Simulation summary

Crystal; Space group; Case; Theory; d(Ge–Ge) (most elongated Ge–Ge bond, shear strain γ = 31.5%) [angstrom]
Ge; #227; (001)[110] shear loading, all other σ_ij = 0; r²SCAN; 2.677